[PBEsol] Mo2 Ti1 (space group Fd-3m, #227), substitutional Mn impurity at the Mo site (Mn_Mo), substitution level 1/16: substitution energy = -0.25 eV
[OFR2] CdZnGeO4 (space group Imma), Sb substituting for Zn, 1 in 4 (remark: doubtful: it includes the strain energy of another functional's geometry): substitution energy = 2.64 eV
[HSE06] Ga1 Pt4 Zn3 (space group C2/m, #12), substitutional Al impurity at the Ga site (Al_Ga), substitution level 1/4 (remark: doubtful: it includes the strain energy of another functional's geometry): substitution energy = -0.88 eV
[PBEsol] α-V2O5 (space group Pmmn, #59), substitutional Fe impurity at the vanadium site (Fe_V), substitution level 1/8 (remark: doubtful: the cell isn't fully relaxed): substitution energy = 5.28 eV
[optB88-vdW] ScGe2 (space group C2/c), Zr substituting for Sc, 1 in 10 (remark: doubtful: it includes the strain energy of another functional's geometry): substitution energy = -0.08 eV
[r2SCAN+rVV10] Cd4 Mg1 Te7 Zn2 (space group Imm2, #44), substitutional Al impurity at the Zn site (Al_Zn) (site 1 of 2), substitution level 1/4 (remark: doubtful: it includes the strain energy of another functional's geometry): substitution energy = 1.21 eV
[PBEsol] B2 PdCu (space group Pm-3m), Ta substituting for Cu, 1 in 16: substitution energy = -2.12 eV
[HSE06] Al3 Ba1 Cu2 (space group Cmcm, #63), substitutional Au impurity at the Cu site (Au_Cu), substitution level 1/8: substitution energy = -0.69 eV
[LDA] Cu1 Ir1 Rh1 Si1 (space group F-43m, #216), substitutional Li impurity at the Cu site (Li_Cu), substitution level 1/8 (remark: doubtful: it includes the strain energy of another functional's geometry): substitution energy = -1.49 eV
[MACE-MPA-0 (machine-learned potential)] vacancy-ordered double perovskite Rb2SnCl6, substitutional Ba impurity at the Rb site (Ba_Rb), substitution level 1/8: substitution energy = -2.17 eV
[LDA] FeB-type ZrGe, substitutional Ga impurity at the Ge site (Ga_Ge), substitution level 1/16 (remark: doubtful: it includes the strain energy of another functional's geometry): substitution energy = 0.13 eV
[rVV10] Na2 Sb1 Sc1 Se4 (space group P2/m, #10), substitutional Ge impurity at the Sb site (Ge_Sb), substitution level 1/4 (remark: doubtful: it includes the strain energy of another functional's geometry): substitution energy = 0.40 eV